DFT results

crystal; system; functional; remark; result
Si0.5Ge0.5(100) passivated with OH on the Si end and H on the Ge end of every dimer, switching sides from one dimer to the next in the row; "surface O atom (bonded to H, and to Al of the adsorbate; accepting an H bond from O; 0.9 Å above the adsorbate-free surface's top heavy atom) beside reacted AlEt3 (split into C4H11AlO (with OH from the slab, with no bond to the surface) and C2H5 (on Si)), surface concentration Γ = 0.82 nm⁻²"; HSE06 ΔSCF on r²SCAN+rVV10 geometries; "its lab check passed, but had no case like this; one random arrangement of the alloy; other products may be lower"; O 1s core-level binding energy (CLBE, from the surface's pre-adsorption vacuum level, aligned to one measured peak) 536.34 eV
a shorted capacitor of tetragonal (P4mm) KNbO3 (001) between Co-ended CoAl(001) electrodes; 16 cation planes thick, ending in NbO2 below and KO above, CsCl-type CoAl strained to fit the film, abrupt single-domain model, polarized toward the top interface, reached by spontaneous reversal from the opposite polarity, at the interface that the polarization points away from; r²SCAN+rVV10; not checked against measurements; "areal density of contacts between niobium in the film and aluminum in the electrode 6.3 per nm²; closest Nb(film)···Al(electrode) contact 3.26 angstrom; ⟨d⟩ of Nb(film)–Al(electrode) contacts 3.26 angstrom"